Q: What does DFT-r2SCAN give for ordered HfS1.2Se0.8 (#8) (remark: doubtful)?
A: The average electron effective mass is 0.56 m₀.

Task: estimate the r2SCAN+rVV10 result for ZrSnS4 (P-3m1).
Answer: average electron effective mass 0.51 m₀

Q: What does DFT-r2SCAN give for LiInO2 (#194)?
A: The average electron effective mass is 0.33 m₀.

Q: What does DFT-PBEsol give for In2Ga3AlP6 (Cm) (+1.6% biaxial strain in the (100) plane, other dimensions held)?
A: The average electron effective mass is 0.12 m₀.